Calculated properties

| formula | symmetry | system | functional | remark | result |
|---|---|---|---|---|---|
| H_Se in free-standing monolayer penta-PdSe2 | - | - | DFT-HSE06 | such values missed their lab check | ε(+/0) − Ev 0.81 eV; Ec − ε(+/0) 1.41 eV; Fermi-level position of the +1/0 charge-state transition, with the vacuum level as zero -5.17 eV; ε(0/-) − Ev 1.31 eV; Ec − ε(0/-) 0.90 eV; Fermi-level position of the 0/-1 charge-state transition, with the vacuum level as zero -4.67 eV |
| free pair of neutral helium and manganese atoms | - | lowest electronic state found, relative to the separated-atom limit | scalar-relativistic r2SCAN | not checked against measurements | E_int at R = 3.25 Å 0.055 eV |
| gaseous Ru(acac)2(CO)2 | - | name: bis(acetylacetonato)dicarbonylruthenium | binary-encounter-Bethe (BEB) theory on Hartree-Fock orbitals with an ωB97M-V threshold | not checked against measurements; Hartree-Fock's electronic state may differ from DFT's | total electron-impact ionization cross section at 8 eV 0.0110 Å²; total electron-impact ionization cross section at 10 eV 0.540 Å²; total electron-impact ionization cross section at 12 eV 1.45 Å²; total electron-impact ionization cross section at 15 eV 3.71 Å²; total electron-impact ionization cross section at 20 eV 10.3 Å²; total electron-impact ionization cross section at 30 eV 22.0 Å² |
| net ALD reaction TiF4(g) + 2 Si2H6(g) → TiSi2(s) + 6 H2(g) + 2 SiF2(g) | - | - | optB88-vdW//rev-vdW-DF2 | this method missed its lab check, putting depositions too far uphill | ΔE_rxn (electronic) 1.64 eV; ΔrG at 200 °C, pi = 1 bar for every gas -1.32 eV; ΔrG at 300 °C, pi = 1 bar for every gas -1.87 eV; ΔrG at 400 °C, pi = 1 bar for every gas -2.43 eV |
| In-Ga-Zn oxide (amorphous, 1:1:4 metal atomic ratio) | - | Zn atom (bonded to 4 O at 1.89 to 2.08 Å), no defects, quench #4 | DFT-r2SCAN | such values missed their lab check; a learned potential made the glass | C_Q(⁶⁷Zn) -21.4 MHz; EFG asymmetry parameter η 0.63 |
| Hf(NEtMe)4 adsorbed on amorphous SiO2 with 4.1 F per nm² | - | coverage 0.69 per nm², intact | rev-vdW-DF2//r2SCAN+rVV10 | not checked against measurements; one small patch, and a learned potential made the glass; the surface is metastable, as it has a lower form | ΔE_ads (negative means binding) -1.17 eV |
| Si(100)-(2×1), with one H on each dimer atom | - | etch step H2O2(g) → H2O (near the surface, with no covalent bond to it) + O (on a further Si and its neighbour Si), with the surface's Si-Si parted (the first reaction of H2O2 near the Si-Si dimer bond of (*Si)2(*SiH)SiH; biaxially strained by +2%), 1.23 nm² cell | HSE06-D3(BJ)//r2SCAN+rVV10 | r2SCAN+rVV10 missed its lab check on barriers; another bond may react more easily | E(TS) − E(adsorbed reactants) 1.19 eV; E(TS) − E(separated reactants) 0.91 eV; ΔE‡_rev 5.78 eV; overall barrier height (largest energy of any state relative to any preceding state) 1.19 eV |
| D019 Al3Y | - | single-crystalline, specularity parameter p = 0, average over crystal orientations | r2SCAN + a Boltzmann size-effect model | not checked against measurements; its bulk resistivity comes from a calculation that missed its lab check | ρ_film (5 nm, 295 K) 39.0 micro-ohm cm; ρ_film (10 nm, 295 K) 28.9 micro-ohm cm; ρ_film (20 nm, 295 K) 23.5 micro-ohm cm; ρ_film (50 nm, 295 K) 20.1 micro-ohm cm |
| amorphous InGaZnO4 cooled from the melt at 3 K/ps | - | O atom (bonded to 2 Ga and 1 Zn; 2.48 Å from the defect) at an O vacancy holding two H (charge 0; as two H on metals; the missing O was bonded to 3 Ga; nearest metals Ga at 1.6 Å, Ga at 2.1 Å, Ga at 2.8 Å, Ga at 2.9 Å and Zn at 3.3 Å) | LAK on r2SCAN geometries | such values missed their lab check; a learned potential made the glass; includes a lasting rearrangement of the glass | ¹⁷O NMR quadrupolar coupling parameter C_Q -4.12 MHz |
| Sc/Nb co-doped tetragonal HfO2 (P42/nmc) with 12.5% Sc and 12.5% Nb on the cation sites | - | cell and ions relaxed to zero stress, single Hf24Sc4Nb4O64 SQS cell | DFT-HSE06 | not checked against measurements; the tetragonal cell is distorted, and is tetragonal only on average | smallest pseudocubic lattice constant 5.049 angstrom; intermediate pseudocubic lattice parameter 5.060 angstrom; longest pseudocubic lattice parameter 5.224 angstrom |
| gas-phase reaction Cu(NEtMe) → CuH + MeN=CHMe | - | - | transition-state theory on CCSD(T)//PBE0-D3(BJ) | not checked against measurements | log10 of the first-order rate coefficient at the high-pressure limit, in s⁻¹, at 200 °C -1.1; log10 of the first-order rate coefficient at the high-pressure limit, in s⁻¹, at 300 °C 1.4; log10 of the first-order rate coefficient at the high-pressure limit, in s⁻¹, at 400 °C 3.2 |
| pristine Ru(0001) | - | inhibitor layer of thiophene (bound by thiophene → C4H4S*), 1.57 nm² periodic slab model | RPBE//r2SCAN+rVV10 | r2SCAN+rVV10 missed its lab check on layers' densities and losses; a denser layer of further products may form | saturation coverage, until sites run out or further molecules gain over 2.2 eV less than the first 2.5 molecules per nm² |
| gaseous BH3(OMe2) | - | name: (dimethyl ether)trihydridoboron | ωB97M-V//ωB97X-D3(BJ) | not checked against measurements; the ion is at best metastable | anion vertical detachment energy (anion consists of loosely bound fragments) 0.23 eV |
| gas-phase dissociative ionization e⁻ + Cu(acac)(CNMe) → Cu(CNMe) + acac⁺ (rearranged) + 2 e⁻ | - | CNMe: methyl isocyanide, acac: acetylacetonato | ωB97M-V//ωB97X-D3(BJ) | not checked against measurements | thermodynamic threshold (T = 0 K) 12.70 eV |
| vacuum-separated Hf0.5Zr0.5O2 (111) slab containing 2 cation layers and constructed from the monoclinic structure (space group P21/c) | - | Hf and Zr planes interleaved one by one, at the film's relaxed in-plane lattice constants, as-cut reference areas, both faces bare | r2SCAN+rVV10 | not checked against measurements; the film left that phase as it relaxed, and what it became depends on the search | lower principal in-plane strain from the bulk's lattice (positive if tensile) -14.14 %; higher principal in-plane strain from the bulk's lattice (positive if tensile) -5.06 %; energy gained by relaxing the in-plane lattice 380.8 meV per cation |
| gas-phase reaction CHF3 → CHF2 + F | - | - | a collision-limit estimate on ωB97M(2)//PBE0-D3(BJ) | not checked against measurements | common logarithm of an upper bound on the high-pressure-limit rate constant in s⁻¹ at 200 °C -40.1; common logarithm of an upper bound on the high-pressure-limit rate constant in s⁻¹ at 300 °C -29.9; common logarithm of an upper bound on the high-pressure-limit rate constant in s⁻¹ at 400 °C -22.8 |
| gaseous WOCl4(NHMe2)⁺ | - | doublet, in loosely held pieces, cation of: tetrachloro(dimethylamine)oxotungsten | ωB97X-D3(BJ) | - | W–O distance 1.656 angstrom; smallest W–Cl separation 2.236 angstrom; W–N distance 4.574 angstrom |
| H–N bond scission of NH* to H* + N* over the Si termination of tetragonal MoSi2(112) | - | - | harmonic transition-state theory on RPBE//rev-vdW-DF2 | the surface itself rearranges | log10 of the reverse rate coefficient in s⁻¹ per surface site at 300 °C, for unit coverages of the reacting species 1.7 |
| Cu2O | Pn-3m | V_O–Cl_O, charge +1, atom: Cu with 1 Cl at 2.28 Å and 3 Cu at 2.38 to 2.39 Å, 1.2 Å from the defect | r2SCAN ΔSCF | such values missed their lab check, which had only other elements | ΔEB(Cu 2p) relative to the perfect crystal 0.85 eV; initial-state contribution to the Cu 2p core-level shift relative to the perfect crystal 0.54 eV; final-state term of the Cu 2p CLS (referenced to the defect-free bulk) 0.31 eV |
| a-Ga-Zn-O (cation ratio Ga:Zn = 1:1) | - | O atom (bonded to 2 Ga and 1 Zn; 2.98 Å from the defect) at interstitial H (charge -1; as a hydroxyl; nearest metals Ga at 2.4 Å, Zn at 2.4 Å, Ga at 2.7 Å, Ga at 2.8 Å and Ga at 2.8 Å) | DFT-r2SCAN | not checked against measurements; a learned potential made the glass; metals trap two of the electrons, and in HSE06 such forms are almost never as stable as charge +1; includes a lasting rearrangement of the glass; without the cell's charged background, about 0.2 eV higher per unit of positive charge; with the core hole its sign may differ | initial-state O 1s core-level shift (CLS) from the mean O binding energy in the defect-free film 0.12 eV; initial-state contribution to the O 1s binding energy shift, referenced to the same atom with no defect present -0.16 eV |
| C | Fd-3m | vacancy of C, in its lowest form at each charge | DD-r2SCAN | - | P_min (q = +1, EF at VBM), lowest principal value of the elastic dipole tensor Pij (P > 0 for expansion) -0.5 eV; P2 (principal elastic dipole components ordered P1 ≤ P2 ≤ P3, positive = expansive), q = +1, EF = E_VBM -0.1 eV; largest principal value of the elastic dipole tensor in charge state +1 with the Fermi level at the VBM (positive for lattice expansion) 7.5 eV |
| Al vacancy on Al-terminated D513 Ni2Al3(0001) | - | unreconstructed surface, lowest-energy termination | RPBE | the same calculation in r2SCAN missed its lab check on pure metals' adatoms; this ideal face wouldn't be stable in equilibrium | migration barrier 1.11 eV; total activation energy of diffusion (E_form + E_mig), stoichiometric crystal at 300 °C 2.40 eV |
| hydroxylated wurtzite ZnO(0001) (5.6 bridging OH/nm²) | - | C atom (in C2H5O3Zn; bonded to 3 H and C) of the adsorbed product of the step O-ZnEt* + O3 → O-Zn(OOOEt)* (earlier: ZnEt2 binds at O-H and loses Et as C2H6), 0.92 nm⁻² coverage | PBEsol ΔSCF on r2SCAN+rVV10 geometries | not checked against measurements; the slab has an unscreened polarization field; the product may have lower forms | core-level C 1s binding-energy shift (relative to C bonded to 3 H and C in gaseous ZnEt2) -1.97 eV |
| o-Hf0.5Zr0.5O2 (Pca2₁, polar) | - | in-plane lattice fixed to the polar phase's (111) plane at +2% biaxial strain, most stable orientation of this phase, one Hf16Zr16O64 special quasirandom structure | DFT-PBEsol | not checked against measurements | relative energy (polar Pca2_1 film = 0) 0.0 meV per formula unit |
| gas-phase reaction MoO2F → MoO2 + F | - | - | RPBE//PBE0-D3(BJ) | - | reaction enthalpy at 298 K 561.7 kJ/mol |
| a-SiO2 with OH:Si = 1:6 (Si36O75H6 cell) | - | reaction Si-O + H2 → Si-H + H-O of one molecule with one Si-O bond, for one 1.64 Å Si–O bond chosen for its low-energy transition state, attacked Si coordinated by 4 O, leaving O by 2 Si, Si–O–Si angle 120° | transition-state theory on r2SCAN+rVV10 | not checked against measurements; the glass is a bond-switching model; no tunnelling or back reaction | common logarithm of the preexponential factor A in s⁻¹ (T = 25 °C, zero-point contribution included) 10.3; log₁₀ k (k in s⁻¹, from the reactant complex, 400 °C) -6.7; base-10 logarithm of the per-bond reaction rate in s⁻¹ under equilibrium with the gas phase (p = 1 bar, T = 400 °C) -9.6; common logarithm of the preexponential factor A in s⁻¹ (T = 400 °C, zero-point contribution included) 10.3; log₁₀ k (k in s⁻¹, from the reactant complex, 900 °C) 0.4; base-10 logarithm of the per-bond reaction rate in s⁻¹ under equilibrium with the gas phase (p = 1 bar, T = 900 °C) -2.6 |
| gaseous InCl(NMe3) | - | name: chloro(trimethylamine)indium | ωB97M-V without VV10//ωB97X-D3(BJ) | - | electric dipole moment 5.15 D |
| Ag(001)/P4mm-PbZr0.5Ti0.5O3(001)/Ag(001) junction in short circuit | - | 17 cation planes thick, ending in PbO, ordered alloy, fcc Ag strained to fit the film, single domain | RPBE on r2SCAN+rVV10 geometries | not checked against measurements; an interface reacted | out-of-plane electric field Ez inside the film (negative if antiparallel to P) -1.1 MV/cm |
| surface reaction OH(ads) → H(ads) + O(ads) on W(110) | - | - | RPBE//rev-vdW-DF2 | not checked against measurements | reaction energy at infinite separation of the adsorbed species -1.29 eV |
| an N vacancy near the interface of pseudomorphic Al0.25Ga0.75N on GaN(0001) | - | 3.6 Å into the GaN from interface 2, the N face, (000-1), of GaN against Al0.25Ga0.75N, at a site bonded to 4 Ga | TASK | one site in one model; shallow levels aren't counted | preferred charge state in the p-type limit (Fermi level at the GaN VBM) 1 e; stable charge state at the CBM of GaN -1 e |
| hydrolytic scission of the Si–N linkage of Si(NH2)2F-NHSiH3, a molecular model of silicon nitride, facilitated by 1,2-diaminoethane in aqueous medium | - | associative attack at 1 molar etchant, with 3 more water molecules included explicitly | PBE0-D3(BJ)/SMD//B3LYP-D4 | this method missed its lab check | free energy of the pre-reaction complex with respect to the isolated reactants at 25 °C 16.1 kJ/mol; ΔG‡(TS1) vs. separated reactants (Si–O formation, 25 °C) 46.8 kJ/mol; ΔG(INT1, adduct) at 25 °C relative to separated reactants 30.1 kJ/mol; G(TS2) − G(separated reactants) for H transfer at 25 °C 28.8 kJ/mol; Gibbs free energy of the second intermediate (adduct) relative to the separated reactants at 25 °C 13.7 kJ/mol; relative Gibbs energy of the third transition state (hydrogen transfer, 25 °C, separated reactants = 0) 23.5 kJ/mol |
| 4H-SiC | - | O_i–C_i, 4H polytype, charge +1, spin 1/2, about Cs symmetry, nucleus: C with 4 Si at 1.79 to 1.91 Å, 2.85 Å from the atom with the most spin, mean of 2 alike | DD-PBE0 on HSE06 geometries | - | isotropic HFCC for ¹³C 24.2 MHz; dipolar part of the ¹³C hyperfine interaction, (A∥ − A_iso)/2 3.15 MHz; N↑ − N↓ in the atom's Voronoi cell 0.030 electrons |